[HSE06] Sr₃Al₂MoO₉ [P3̄m1], nitrogen atom occupying an oxygen lattice site (NO) (next to 1 Al and 1 Mo), 11.1% N (remark: doubtful): calculated max. energy gap near EF = 2.591 eV, cell spin magnetic moment = 0.333 μB, highest spin magnetic moment among all atomic sites = 0.160 μB
[HSE06] MgAg2SnS4 [P-42m], Cd substituting for Ag, 1 in 8: calculated max. energy gap near EF = 1.367 eV, calculated HOMO-LUMO energy gap ΔEHL = 0.000 eV